formula & space group & case & method & density of states within about 0.2 eV of the Fermi level [states/eV per atom] & largest spin moment on one atom [μB] \\
\hline
Fe$_5$Co$_3$ & I4/mmm & (100) surface plane, thickness t = 9.9 Å & DFT-r2SCAN & 0.489 & 3.107 \\